Simulation summary

CdO6Pb2Te (Fm-3m) / GGA-PBEsol / enthalpy of formation: -1.13 eV per atom
GaInSSe2 (Cc) / r²SCAN / average electron effective mass: 0.26 mₑ
ordered Hg0.25Zn0.75Se0.5Te0.5 (P3m1) / GGA-PBEsol / V/N: 26.6 Å³ per atom
sphalerite-type cadmium(II) telluride, +2% biaxial strain in the (110) plane, other dimensions held / HSE / calculated energy band gap: 1.32 eV; vs experiment: unstrained CdTe (F-43m): band gap 1.4 eV (298 K, direct)
LiTiCu4 (F-43m) / r²SCAN (remark: without LO-TO splitting) / highest optical phonon frequency at Γ: 359 cm-1
Cu2C4N2H4IBr (P1) / PET-MAD-S 1.6+D3(BJ) (machine-learned potential) / V/N: 14.1 Å³ per atom
HgPbSSe (P63mc), at 1 GPa / LDA / minimum optical phonon frequency ω_min at the Γ point (imaginary modes negative): 12.00 cm-1
Br4GeNa2 (Cmmm) / revTPSS / enthalpy of formation: -1.26 eV per atom
AsGa3N4 (R3m) / GFN1-xTB (tight binding) / V/N: 13.3 Å³ per atom
Cs2LiInCl6 (Fm-3m), at 1 GPa / GGA-PBEsol / minimum optical phonon frequency ω_min at the Γ point (imaginary modes negative): 54.62 cm-1 / mean electronic dielectric constant ε_∞: 3.303 / mean long-wavelength refractive index: 1.817 / birefringence n_∥ − n_⊥ relative to the optic axis: 0.000
lithium silver niobium selenide (LiAg2NbSe4) (P-42m) / r²SCAN / calculated energy band gap: 1.40 eV
V5Al intermetallic (P4/mmm) / PET-OMat-S (machine-learned potential) / V/N: 13.9 Å³ per atom